First-principles data

TlBa2UO6 (space group Fm-3m) was studied in r²SCAN+U, where its V/N equals 16.6 Å^3/atom.